α-LiH2N, substitutional carbon on the nitrogen site, 25% C doping | DFT (PBEsol) (remark: doubtful: two programs disagree under PBEsol) | largest single-site spin moment (m_max): 0.395 μB